Simulation summary

1. AlLaCaO4 in I4mm: r2SCAN meta-GGA V/N 12 Å³/atom